Computed values

Task: estimate the transition-state theory on r2SCAN+rVV10 result for the reaction [C4H9S]* + Ru(dmbd)(CO)3 → [C4H9S]Ru(dmbd)(CO)2* + CO (Ru(dmbd)(CO)3 = tricarbonyl(2,3-dimethylbutadiene)ruthenium) at a full inhibitor layer of butanethiol (bound by BuSH → C4H9S* + ½ H2; 5.6 per nm²) on pristine TiN(100) (A = 1.78 nm², P = 10 Pa) (remark: not checked against measurements; from a constrained structure, not a true saddle; its electronic state is in doubt; the reference layer relaxed to a lower form; with estimated vibrations).
Answer: Arrhenius activation energy of the reaction from the adsorbed state at 250 °C 5.05 eV, log10(A / s⁻¹) for the reaction from the adsorbed state at 250 °C 11.1 and log10 k_fwd (k_fwd in s⁻¹, adsorbed reactant) at 250 °C -37.5

Q: What does transition-state theory on r2SCAN+rVV10 give for the reaction Ru(chd)(CO)3 → Ru(chd)(CO)2* + CO* (Ru(chd)(CO)3 = tricarbonyl(1,3-cyclohexadiene)ruthenium) at a full inhibitor layer of bis(dimethylamino)dimethylsilane (bound by SiMe2(NMe2)2 → SiC6H17N2* + ½ H2; 1.9 per nm²), less one molecule per cell, on Ru(0001) (clean surface) (A = 1.57 nm², P = 10 Pa) (remark: not checked against measurements; an unconfirmed saddle; with estimated vibrations)?
A: The Arrhenius activation energy of the reaction from the adsorbed state at 250 °C is 0.05 eV, the log10(A / s⁻¹) for the reaction from the adsorbed state at 250 °C is 13.1, the log10 k_fwd (k_fwd in s⁻¹, adsorbed reactant) at 250 °C is 12.6, the base-10 logarithm of the reverse rate coefficient in s⁻¹ at 250 °C is 10.1 and the lg(rf / s⁻¹) per site, reverse reaction excluded, T = 250 °C is 4.2.

Task: estimate the transition-state theory on r2SCAN+rVV10 result for the reaction MoCl5 → MoCl4* + Cl* at a full inhibitor layer of butylphosphonic acid (bound by BuPO3H2 → PC4H10O3* + ½ H2; 5.4 per nm²), less one molecule per cell, on Cu(111) (clean surface) (A = 1.48 nm², P = 10 Pa) (remark: not checked against measurements; each molecule is taken to wait as the bound ion; from a constrained structure, not a true saddle; the adsorbed precursor is ionized, so this holds only at about one per cell; the inhibitors move aside, over an unknown barrier; the reference layer relaxed to a lower form; the top may be a constrained point on the way into the layer; with estimated vibrations).
Answer: Arrhenius activation energy of the reaction from the adsorbed state at 400 °C 1.33 eV, log10(A / s⁻¹) for the reaction from the adsorbed state at 400 °C 13.1, log10 k_fwd (k_fwd in s⁻¹, adsorbed reactant) at 400 °C 3.2 and lg(rf / s⁻¹) per site, reverse reaction excluded, T = 400 °C 0.0

Task: estimate the transition-state theory on HSE06-D3(BJ)//r2SCAN+rVV10 result for the reaction O-H* + Hf(OiPr)4 → O-Hf(OiPr)3* + iPrOH (Hf(OiPr)4 = tetraisopropoxohafnium) on methylated amorphous SiO2 (a model of SiOCH), with 2.8 Si-CH3 and 1.4 OH per nm² (1.45 nm² cell, gas at 10 Pa) (remark: r2SCAN+rVV10 missed its lab check on sticking probabilities; one patch of a glass that a learned potential made; the slab may have a lower form).
Answer: Arrhenius activation energy of the reaction from the adsorbed state at 250 °C 0.12 eV, log10 k_fwd (k_fwd in s⁻¹, adsorbed reactant) at 250 °C 11.9, base-10 logarithm of the reverse rate coefficient in s⁻¹ at 250 °C 7.0 and log10 of the reaction probability per surface collision at 250 °C 0.0

Task: estimate the transition-state theory on r2SCAN+rVV10 result for the reaction [C2H5O]* + HfCp2Me2 → Me* + [C2H5O]Hf(C5H5)2Me (HfCp2Me2 = bis(cyclopentadienyl)dimethylhafnium) at a full inhibitor layer of ethanol (bound by EtOH → C2H5O* + ½ H2; 6.7 per nm²) on W(110) (clean surface) (A = 1.48 nm², P = 10 Pa) (remark: not checked against measurements; a higher saddle may lie on the way; an inhibitor lifts off the surface, over an unknown barrier; from a constrained structure, not a true saddle; includes a rearrangement of the surface; the top may be a constrained point on the way into the layer; with estimated vibrations).
Answer: Arrhenius activation energy of the reaction from the adsorbed state at 250 °C 2.53 eV, log10(A / s⁻¹) for the reaction from the adsorbed state at 250 °C 10.0, log10 k_fwd (k_fwd in s⁻¹, adsorbed reactant) at 250 °C -14.3, base-10 logarithm of the reverse rate coefficient in s⁻¹ at 250 °C -8.6 and log10 of the reaction probability per surface collision at 250 °C -27.3

Q: What does transition-state theory on rev-vdW-DF2//r2SCAN+rVV10 give for the reaction [C5H7O2]* + Hf(MeCp)2Me(OMe) → Me* + [C5H7O2]Hf(MeCp)2(OMe) (Hf(MeCp)2Me(OMe) = methoxo(methyl)bis(methylcyclopentadienyl)hafnium) at a full inhibitor layer of acetylacetone (enol) (bound by Hacac + NH2* → C5H7O2* + NH3; 3.4 per nm²) on NH₂/NH-terminated amorphous Si₃N₄ (4.3 NH₂/nm², 4.3 NH/nm²) (A = 1.16 nm², P = 10 Pa) (remark: not checked against measurements; from a constrained structure, not a true saddle; its edge-sharing tetrahedra may be unusually reactive; one patch of a glass that a learned potential made; the slab has a lower form; with estimated vibrations)?
A: The Arrhenius activation energy of the reaction from the adsorbed state at 250 °C is 5.91 eV, the log10 k_fwd (k_fwd in s⁻¹, adsorbed reactant) at 250 °C is -47.1 and the log10 of the reaction probability per surface collision at 250 °C is -60.0.

Q: What does transition-state theory on r2SCAN+rVV10 give for the reaction Cl* + SiH3Cl → H* + SiH2Cl2 on Cl/Si(100)-(2×1) at one Cl per dimer atom (A = 1.18 nm², P = 10 Pa) (remark: this method missed its lab check on sticking probabilities)?
A: The Arrhenius activation energy of the reaction from the adsorbed state at 250 °C is 1.49 eV, the log10(A / s⁻¹) for the reaction from the adsorbed state at 250 °C is 11.1, the log10 k_fwd (k_fwd in s⁻¹, adsorbed reactant) at 250 °C is -3.3, the base-10 logarithm of the reverse rate coefficient in s⁻¹ at 250 °C is -4.4 and the log10 of the reaction probability per surface collision at 250 °C is -17.2.

Task: estimate the transition-state theory on HSE06-D3(BJ)//r2SCAN+rVV10 result for the reaction O-H* + WCl5 → O-WCl4* + HCl at a full inhibitor layer of (dimethylamino)trimethylsilane (bound by SiMe3(NMe2) + H* → SiC3H9* + C2H7N; 2.7 per nm²) on amorphous Al₂O₃ with 7.2 OH per 100 Å² of surface (A = 1.11 nm², P = 10 Pa) (remark: not checked against measurements; from a constrained structure, not a true saddle; one patch of a glass that a learned potential made; the slab has a lower form; with estimated vibrations).
Answer: Arrhenius activation energy of the reaction from the adsorbed state at 400 °C 1.39 eV, log10 k_fwd (k_fwd in s⁻¹, adsorbed reactant) at 400 °C 2.0, base-10 logarithm of the reverse rate coefficient in s⁻¹ at 400 °C 8.8 and log10 of the reaction probability per surface collision at 400 °C -9.2

Q: What does transition-state theory on r2SCAN+rVV10 give for the reaction Mo(CO)6 → Mo(CO)5* + CO* at a full inhibitor layer of butanoic acid (bound by nPrCOOH → C4H7O* + O* + ½ H2; 3.9 per nm²), less one molecule per cell, on Mo(110) (clean surface) (A = 1.54 nm², P = 10 Pa) (remark: not checked against measurements; a higher saddle may lie on the way; from a constrained structure, not a true saddle; with estimated vibrations)?
A: The Arrhenius activation energy of the reaction from the adsorbed state at 250 °C is 0.01 eV, the log10(A / s⁻¹) for the reaction from the adsorbed state at 250 °C is 13.1, the log10 k_fwd (k_fwd in s⁻¹, adsorbed reactant) at 250 °C is 13.0, the base-10 logarithm of the reverse rate coefficient in s⁻¹ at 250 °C is 7.3 and the lg(rf / s⁻¹) per site, reverse reaction excluded, T = 250 °C is 4.1.

Q: What does transition-state theory on rev-vdW-DF2//r2SCAN+rVV10 give for the reaction OH* + H2 → H* + H2O on amorphous MoO₃ with 4.1 OH/nm² (model of the native oxide on Mo) (A = 1.46 nm², P = 10 Pa) (remark: r2SCAN+rVV10 missed its lab check on barriers; a higher saddle may lie on the way; a lower path may exist; one patch of a glass that a learned potential made)?
A: The Arrhenius activation energy of the reaction from the adsorbed state at 250 °C is 1.31 eV, the log10 k_fwd (k_fwd in s⁻¹, adsorbed reactant) at 250 °C is -1.6, the base-10 logarithm of the reverse rate coefficient in s⁻¹ at 250 °C is 12.9 and the log10 of the reaction probability per surface collision at 250 °C is -17.5.

Task: estimate the transition-state theory on HSE06-D3(BJ)//r2SCAN+rVV10 result for the reaction O-H* + Ru(EtCp)2 → O-Ru(EtCp)* + EtCpH (Ru(EtCp)2 = bis(ethylcyclopentadienyl)ruthenium) on amorphous TiO₂ with 4.1 OH per 100 Å² of surface (A = 1.46 nm², P = 10 Pa) (remark: r2SCAN+rVV10 missed its lab check on sticking probabilities; one patch of a glass that a learned potential made).
Answer: Arrhenius activation energy of the reaction from the adsorbed state at 250 °C 1.80 eV, log10 k_fwd (k_fwd in s⁻¹, adsorbed reactant) at 250 °C -5.3, base-10 logarithm of the reverse rate coefficient in s⁻¹ at 250 °C 7.9 and log10 of the reaction probability per surface collision at 250 °C -12.3

Task: estimate the transition-state theory on optB88-vdW//r2SCAN+rVV10 result for the reaction Ru(dmbd)(CO)3 → Ru(dmbd)(CO)2* + CO (Ru(dmbd)(CO)3 = tricarbonyl(2,3-dimethylbutadiene)ruthenium) on amorphous HfO₂ with 6.7 OH per 100 Å² of surface (A = 1.19 nm², P = 10 Pa) (remark: r2SCAN+rVV10 missed its lab check on sticking probabilities; one patch of a glass that a learned potential made; other bonds change too; the saddle may be that of another motion).
Answer: Arrhenius activation energy of the reaction from the adsorbed state at 250 °C 1.70 eV, log10 k_fwd (k_fwd in s⁻¹, adsorbed reactant) at 250 °C -3.2, base-10 logarithm of the reverse rate coefficient in s⁻¹ at 250 °C 9.3 and log10 of the reaction probability per surface collision at 250 °C -11.1

Task: estimate the transition-state theory on optB88-vdW//r2SCAN+rVV10 result for the reaction RuCp2 → C10H9Ru* + H* (by C-H scission, with further changes of bonds; RuCp2 = bis(cyclopentadienyl)ruthenium) on bare C54 TiSi₂(001) surface (A = 1.57 nm², P = 10 Pa) (remark: r2SCAN+rVV10 missed its lab check on sticking probabilities; a higher saddle may lie on the way; includes a rearrangement of the surface; other bonds change too; the adsorbed molecule has a nearly broken bond; the slab has a lower form).
Answer: Arrhenius activation energy of the reaction from the adsorbed state at 250 °C 0.24 eV and log10 k_fwd (k_fwd in s⁻¹, adsorbed reactant) at 250 °C 10.8